Q: What does r2SCAN+U give for monoclinic BaCr₄La₄O₁₅Ti (space group C2/c)?
A: The minimum Ti–O interatomic distance is 1.93 Å, the minimum Cr–O interatomic distance is 1.95 Å, the minimum La–O interatomic distance is 2.43 Å and the minimum Ba–O interatomic distance is 2.64 Å.

Q: What does DFT-r2SCAN give for tetragonal Al₆CuLa (space group P4/mmm)?
A: The NN Al–Al separation is 2.51 Å, the minimum Cu–Al interatomic distance is 2.55 Å and the minimum La–Al interatomic distance is 3.31 Å.

Q: What does DFT-r2SCAN give for AgF3 (space group Im-3)?
A: The minimum Ag–F interatomic distance is 2.04 Å.

Task: estimate the DFT-r2SCAN result for Y8PdZn2 (space group C2/m).
Answer: minimum Y–Zn interatomic distance 2.83 Å and minimum Y–Pd interatomic distance 2.94 Å

Task: estimate the r2SCAN+rVV10 result for ScAgPo2 (space group P-3m1).
Answer: minimum Sc–Po interatomic distance 3.03 Å and minimum Ag–Po interatomic distance 3.06 Å

Q: What does DFT-r2SCAN give for tetragonal CaPt₃Sc₂ (space group P4/mmm)?
A: The minimum Sc–Pt interatomic distance is 2.76 Å and the minimum Ca–Pt interatomic distance is 3.11 Å.

Task: estimate the DFT-r2SCAN result for monoclinic In₂La₂Mg (space group C2/m).
Answer: minimum Mg–In interatomic distance 2.87 Å and minimum La–In interatomic distance 3.37 Å

Q: What does r2SCAN+U give for KCeP4O12 (space group P21)?
A: The minimum P–O interatomic distance is 1.49 Å, the minimum Ce–O interatomic distance is 2.40 Å and the minimum K–O interatomic distance is 2.80 Å.